Calculated properties

We ran r2SCAN on migration of the carbon interstitial in ferroelectric orthorhombic HfO2 (path: the lowest for long-range travel along one line, charge +4) (remark: a rival form or path lies close; not checked against measurements) and found that its lowest principal value of the elastic dipole difference, saddle point minus orientation-averaged ground state (positive = expansive) is -11.5 eV, its middle eigenvalue of ΔP = P_saddle − ⟨P_ground state⟩, with ⟨ ⟩ the average over orientations (positive for lattice expansion) is -7.6 eV and its largest principal value of the saddle-point elastic dipole tensor relative to the orientationally averaged ground-state dipole tensor (positive for lattice expansion) is 7.8 eV.

When the reaction C5H7O2* + H* → Hacac at a full inhibitor layer of acetylacetone (enol) (bound by Hacac + OH* → C5H7O2* + H2O; 3.1 per nm²) on amorphous Ta2O5 surface with an OH density of 4.7 nm⁻² (simulation cell cross-section 1.27 nm²) is calculated with ωB97M-V//r2SCAN+rVV10 (remark: r2SCAN+rVV10 missed its lab check on layers' densities and losses; one patch of a glass that a learned potential made; other bonds change too; the slab has a lower form), the E_rxn, separated final state is 1.26 eV.

We ran CCSD(T)//ωB97X-D3(BJ) on gaseous Se(vinyl) (name: vinylselenium) (remark: not checked against measurements) and found that its first vertical ionization energy is 8.74 eV, its VEA is 2.01 eV, its adiabatic EA is 2.08 eV and its VDE of the anion is 2.09 eV.

We ran HISS on O vacancy in amorphous In–Zn–O with a cation ratio In:Zn of 2:1 (168-atom supercell, sample 6) (remark: a learned potential made the glass; not checked against measurements) and found that its percolation threshold energy for long-range hopping above the most stable site, charge state +2 is 1.05 eV.

We ran rev-vdW-DF2 on *HCO → *CH + *O over Ru(0001) (remark: not checked against measurements) and found that its ΔEr (each adsorbed species calculated separately) is -1.34 eV.

When a freestanding 4.05 nm (110) film of cubic NiAl (Pm-3m) (thickness 20 ML, temperature 300 K, current direction [1-10]) is calculated with r2SCAN (remark: not checked against measurements), the width-normalized ballistic conductance is 46.0 G₀/nm, the area-normalized ballistic conductance is 0.881 ×10¹⁵ S/m², the ratio of ballistic conductance per cross-sectional area to that of the bulk is 0.857 and the fraction of bulk conductivity at the same constant scattering time is 0.770.

We ran PBEsol ΔSCF on r2SCAN geometries on an O atom (bonded to 4 Hf at 2.12 to 2.40 Å; 4.1 Å into the monoclinic HfO2(010) from the electrode's outer plane) in a stack of monoclinic HfO2(010) between Mo(110) electrodes (remark: atoms' shifts narrowly missed their lab check; one small model of the interface; the oxide's binding energies are probably too high) and found that its O 1s CEBE (zero at EF, scale calibrated to one measured line) is 531.17 eV.

We ran PBEsol + a Boltzmann-Landauer line model on a polycrystalline fluorite NiSi2 interconnect line with a 1 nm nonconducting liner (trench twice as deep as wide, 295 K, diffuse walls, grain length three times the conductor's width) (remark: not checked against measurements; some of the line model's inputs missed their lab checks; the grain boundaries' resistance may not be converged) and found that its line resistance per unit length at 12 nm trench width is 1350 Ω/μm.

When an O atom (bonded to 2 In and 1 Ga; 2.44 Å from the defect) at an O vacancy (charge 0; the missing O was bonded to 2 In and 1 Ga; nearest metals In at 1.8 Å, In at 2.3 Å, Ga at 2.6 Å, Ga at 3.0 Å and Ga at 3.3 Å) in amorphous In-Ga-Zn-O (In:Ga:Zn = 3:2:1) is calculated with r2SCAN (remark: not checked against measurements; a learned potential made the glass; it may ionize in a larger cell; with the core hole its sign may differ), the initial-state O 1s core-level binding energy shift relative to the O average in the defect-free film is -0.20 eV and the initial-state contribution to the O 1s binding energy shift, referenced to the same atom with no defect present is 0.27 eV.

When the aqueous cleavage of the Ge-O bond of GeF3-OSiH3 (a cluster model of SiGe's oxide) by OH⁻ (3 further explicit waters, etchant at 1 mol/L, associative path) is calculated with LC-ωPBE-D3(BJ)/SMD//B3LYP-D4 (remark: this method missed its lab check; the change with temperature is unreliable; rough, as its top isn't a saddle), the log10 of the per-bond transition state theory rate in s⁻¹ at 80 °C in 1 M etchant is 5.2.

We ran r2SCAN on HSE06 geometries on the N_O–V_Zn pair in wurtzite ZnO (charge 0, spin 1/2, about C1 symmetry, nucleus: Zn with 3 O at 1.96 to 1.99 Å and 1 N at 1.99 Å, 1.99 Å from the atom with the most spin) (remark: this charge is never the stable one; the isotropic part lacks core polarization) and found that its ⁶⁷Zn isotropic hyperfine interaction A_iso is -17.9 MHz and its ⁶⁷Zn anisotropic hyperfine constant b (A∥ = a + 2b) is 2.62 MHz.

When gaseous GaF3(NHMe2) (name: (dimethylamine)trifluorogallium) is calculated with binary-encounter-Bethe (BEB) theory on Hartree-Fock orbitals with an ωB97M-V threshold (remark: not checked against measurements), the total electron-impact ionization cross section Q_ion(12 eV) is 0.000853 Å², the total electron-impact ionization cross section Q_ion(15 eV) is 0.194 Å², the total electron-impact ionization cross section Q_ion(20 eV) is 1.82 Å², the total electron-impact ionization cross section Q_ion(30 eV) is 5.63 Å², the total electron-impact ionization cross section Q_ion(50 eV) is 9.80 Å² and the total electron-impact ionization cross section Q_ion(70 eV) is 11.4 Å².

When a surface O atom (bonded to H and Si, and to Al of the adsorbate; 0.1 Å above the adsorbate-free surface's top heavy atom) beside intact adsorbed AlMe3 on α-cristobalite SiO2(101) with 4.9 single silanols per nm² (coverage 0.61 per nm²) is calculated with HSE06 ΔSCF on r2SCAN+rVV10 geometries (remark: its lab check passed, but had no case like this), the O 1s core-electron binding energy (CEBE) from the adsorbate-free substrate's vacuum level on a scale anchored to one measured line is 539.46 eV and the O 1s CLS relative to the substrate component is 1.51 eV.

When an O atom (bonded to 2 In, 1 Ga and 1 Zn; 2.86 Å from the defect) at interstitial H (charge -1; as H on metal; nearest metals In at 1.9 Å, In at 2.0 Å, Ga at 2.7 Å, Ga at 2.8 Å and Zn at 3.0 Å) in amorphous InGaZnO4 (cooled at 3 K/ps) is calculated with HSE06 on r2SCAN geometries (remark: such values missed their lab check; a learned potential made the glass; usually not the lowest form at this charge), the NQCC C_Q for ¹⁷O is 1.91 MHz.

We ran rev-vdW-DF2 on the bond-breaking step that turns adsorbed AlH2Cl into adsorbed AlHCl plus hydrogen adatom on Al/Co-terminated CoAl(110) and found that its length of the breaking Al-H bond in the transition state is 2.18 Å, its modulus of the imaginary harmonic frequency of the transition structure on a rigid slab is 275 cm-1, its Q_ads^TS (Bader, net) is 0.35 e and its ZPE difference between transition state and initial state is -0.03 eV.

We ran r2SCAN+rVV10 on substitutional OH on the Se site in a freestanding 2H-MoSe2 monolayer (remark: a lower bound, as the guest's own compounds aren't counted; not checked against measurements) and found that its zero-charge formation energy under molybdenum-rich conditions, with oxygen from O2 gas and hydrogen from H2 gas is -1.65 eV and its zero-charge formation energy under selenium-rich conditions, with oxygen from O2 gas and hydrogen from H2 gas is -0.62 eV.

We ran r2SCAN-D4//ωB97X-D3(BJ) on the gas-phase dissociative ionization e⁻ + ZnMe(CH2Ph) → ZnMe + CH2Ph⁺ + 2 e⁻ (remark: not checked against measurements) and found that its reaction threshold energy from thermochemistry at 0 K is 9.73 eV.

When an O atom (bonded to 1 In and 3 Zn at 1.97 to 2.19 Å) in amorphous In-Ga-Zn-O (In:Ga:Zn = 5:1:6) (pristine structure from quench run 2) is calculated with HSE06 on r2SCAN geometries (remark: such values missed their lab check; a learned potential made the glass), the NQCC C_Q for ¹⁷O is 2.90 MHz.

We ran RPBE//rev-vdW-DF2 on CH3CH(CH3)NCHCNCH(CH3)CH3* → CH3CH(CH3)NCHC* + CH3CH(CH3)N* on Si-terminated CoSi2(111) (remark: not checked against measurements) and found that its ΔEr (each adsorbed species calculated separately) is 0.42 eV.

We ran LAK + Boltzmann transport on C11b MoSi2(110) with a flat, clean surface ((1×1) surface cell) (remark: the same calculation in r2SCAN missed its lab check on pure metals) and found that its diffusivity of surface scattering, 1 - p (0 if perfectly specular) is 0.000, its thickness-normalized surface resistivity contribution, Δρ·t per surface, thick film, current-direction average is 0.00 μΩ cm nm, its (ρ_film − ρ0)·t/2 for a thick film with two identical surfaces, j ∥ [1-10] is 0.00 μΩ cm nm, its (ρ_film − ρ0)·t/2 for a thick film with two identical surfaces, j ∥ [001] is 0.00 μΩ cm nm, its fraction of drift momentum lost in electron scattering, 1 - p, before relaxation (0 if specular) is 0.000 and its surface-scattering contribution to the resistivity–thickness product per surface, thick-film limit, for fully diffuse scattering (p = 0) is 105.72 μΩ cm nm.

When vacancy-mediated tungsten diffusion in tetragonal Ta4N3 (I4/mmm) (ordered compound, not a random alloy, X_Ta–V_Ta pair (X = migrating atom)) is calculated with RPBE on r2SCAN geometries (remark: the same calculation in r2SCAN missed its lab check; a lower path may be missing), the activation energy of diffusion at a fixed vacancy concentration is 3.81 eV.

We ran LDA on rutile TiO2 with 2 Er for Ti and 1 O vacancy in 16 formula units (lowest arrangement found, stress-free, space group P1, the ideal rutile cell's axes a ≤ b, single domain at 0 K and fixed strain) (remark: the same calculation in r2SCAN+rVV10 missed its lab check; the rutile cell can't hold a distortion that may lower it; the cell is polar, so this may be a frozen ferroelectric's response; undoped rutile TiO2 comes out much too soft) and found that its directionally averaged static relative permittivity εr is 99.6, its static k-value in the a direction is 62.7, its static relative permittivity along the b axis is 57.9 and its static dielectric constant along c is 178.

We ran PBEsol + Landauer transport on Sn_Ru substitution at the Σ3 (112)[1-10] STGB in CsCl-type RuAl (GB solute coverage = 2.29 atoms nm⁻²) (remark: the same calculation in r2SCAN missed its lab check on pure metals' clean boundaries; may not be converged) and found that its RA_doped − RA_clean is 0.59 fΩ m², its specific resistance (resistance × area) is 1.21 fΩ m², its average reflection probability R is 62.4 % and its area-normalised Landauer conductance, G/A is 0.5145 ×10¹⁵ S/m².

When gaseous CH2FCl (name: chlorofluoromethane) is calculated with binary-encounter-Bethe (BEB) theory on Hartree-Fock orbitals with an ωB97M-V threshold (remark: not checked against measurements), the Maxwellian EII rate coefficient at kT_e = 2 eV is 7e-17 m³/s, the Maxwellian EII rate coefficient at kT_e = 3 eV is 7.4e-16 m³/s, the Maxwellian EII rate coefficient at kT_e = 5 eV is 5.9e-15 m³/s and the Maxwellian EII rate coefficient at kT_e = 10 eV is 3.6e-14 m³/s.

When magnesium on a gallium site at an antiphase domain boundary lying on (110) in cubic GaAs (F-43m) (with an in-plane translation away from the ideal structure, q = -1) is calculated with PBEsol on rescaled r2SCAN geometries (VASP) (remark: not checked against measurements; the reference site may not be converged), the E_seg at the site nearest the fault plane, negative for binding is 0.524 eV and the ΔE_seg (most favorable site near the fault, negative = segregation favored) is -0.098 eV.

When a Ga atom (bonded to 5 O; 3.21 Å from the defect) at an O vacancy holding two H (charge +2; as one H on metal and a hydroxyl; the missing O was bonded to 1 In and 2 Ga; nearest metals In at 2.0 Å, Ga at 2.2 Å, Ga at 2.2 Å, Ga at 3.2 Å and In at 3.3 Å) in non-crystalline In-Ga oxide of metal composition In:Ga = 1:1 is calculated with r2SCAN (remark: not checked against measurements; a learned potential made the glass; the structure isn't a minimum in HSE06; without the cell's charged background, about 0.2 eV higher per unit of positive charge; with the core hole its sign may differ), the initial-state Ga 1s core-level binding energy shift relative to the Ga average in the defect-free film is -0.09 eV and the initial-state contribution to the Ga 1s binding energy shift, referenced to the same atom with no defect present is 0.06 eV.

When HCHO* → CH2* + O* on the Al-terminated Al3Ti(110) surface is calculated with RPBE//rev-vdW-DF2 (remark: not checked against measurements), the ΔEr (each adsorbed species calculated separately) is -1.68 eV.

When the reaction W(CH3)* → W(CH2)* + H* on Si-terminated tetragonal WSi2(112) is calculated with r2SCAN+rVV10//rev-vdW-DF2 (remark: the same calculation in rev-vdW-DF2 missed its lab check; the barrier may be too low, as DFT didn't follow the whole path), the transition-state energy relative to the adsorbed reactant is 0.76 eV.

When a shorted capacitor of polar (Pca21) Hf0.5Zr0.5O2 (001) between Mo(110) electrodes (8 cation planes thick, ordered alloy, bcc Mo strained to fit the film, abrupt single-domain model, polarization counted from cubic fluorite, with 1 O removed for each outermost cation at its top interface) is calculated with RPBE on r2SCAN+rVV10 geometries (remark: not checked against measurements; such voltages were far off in lab checks, mostly with the wrong sign), the built-in potential difference at zero D field (electron SBH, top minus bottom) is -0.59 V.

We ran HSE06 on r2SCAN+rVV10 geometries on 3L MoS2/WS2/WS2 (bottom → top, AbA CaC AbA) (stacking order: bottom → top, anions: uppercase, in-plane lattices: strained to match) (remark: not checked against measurements) and found that its projected weight of the lowest-energy conduction band state on layer 2 from the bottom is 0.00 % and its projected weight of the lowest-energy conduction band state on layer 3 from the bottom is 0.00 %.

When MoS2 (2H, freestanding monolayer, 2% biaxial tension) with S in place of one Mo atom is calculated with dielectric-dependent range-separated hybrid r2SCAN, the lowest-energy charge state for a mid-gap Fermi level is 0.00 e, the maximum stable defect charge q_max is 1 e and the most negative stable charge state is -1 e.

When the gas-phase reaction Ta(tBu)Cl4 → TaCl4 + tBu is calculated with PBE0-D3(BJ), the length of the Ta-C bond to the dissociating ligand before dissociation is 2.146 Å, the cumulative Wiberg-Mayer bond order of the leaving ligand to the remaining fragment is 0.87, the relaxed bond force constant k_relaxed for the bond that dissociates is 165 N/m, the Bader charge of the leaving ligand in the reactant is -0.28 e and the De (frozen fragment geometries) is 319 kJ/mol.